Simulation summary

Formula	Case	Theory	Remark	Electronic reaction energy [eV]	Reaction free energy with each gas at 1 bar (200 °C) [eV]	Reaction free energy with each gas at 1 bar (300 °C) [eV]	Reaction free energy with each gas at 1 bar (400 °C) [eV]
the reaction Cu(acac)2(g) + 7/2 [AlH(CH3)2]2(g) → CuAl(s) + Al(acac)(CH3)2(g) + AlH2(acac)(g) + 4 Al(CH3)3(g) + 5/2 H2(g)	acac: acetylacetonate	r2SCAN+rVV10//rev-vdW-DF2	this method missed its lab check, putting depositions too far uphill	-2.14	-5.12	-5.69	-6.25
reaction Ru(EtCp)(dmpd)(g) + 14 NH3(g) → Ru(s) + 14 HCN(g) + 24 H2(g)	dmpd: 2,4-dimethylpentadienyl	rev-vdW-DF2	this method missed its lab check, putting depositions too far uphill	30.82	10.53	7.45	4.31